Computed values

## LaYTaNbO8 (C2)
DFT (PBEsol) results
energy of mixing from La2TaNbO8 and Y2TaNbO8 in the C2 structure: 11.59 meV/atom